Compound; Case; Functional; Remark; avg. out-of-plane polar cation–anion offset (bulk) [Å]
a shorted capacitor of wurtzite AlN (0001) between Ag(001) electrodes; 8 cation planes thick, fcc Ag strained to fit the film, abrupt single-domain model; r²SCAN+rVV10; not checked against measurements; 0.59